Ca1 Mg6 Y3 (space group P21/m, #11) / r²SCAN / E_form -0.08 eV per atom
In1 Pd8 Sn2 (space group C2/m, #12) / r²SCAN / mean atoms-in-molecules (AIM) basin volume for Pd 16.7 Å³ / mean atoms-in-molecules (AIM) basin volume for In 15.3 Å³ / mean atoms-in-molecules (AIM) basin volume for Sn 15.7 Å³